First-principles data

Within DFT-LDA, monoclinic Pb6Sn4Se3STe6 (C2) is found to have a ΔE_mix vs. Imm2 Pb3Sn2Se2Te3 and Imm2 Pb3Sn2S2Te3 of 0.382 meV atom⁻¹.